{"formula": "CH2OH* → HCHO* + H* on Ir(100)", "xc": "RPBE//rev-vdW-DF2", "activation energy from the adsorbed reactant [eV]": 0.62}
{"formula": "elementary step MoOCl4* → MoOCl3* + Cl* on the Si termination of Mo3Si(110) at 17.7 nm⁻² Mo precoverage", "case": "lateral cell area: 1.35 nm²", "xc": "rev-vdW-DF2", "remark": "this method missed its lab check on clean surfaces' barriers; an adsorbed state may be short-lived; it may split as it lands", "activation energy from the adsorbed reactant [eV]": 0.26}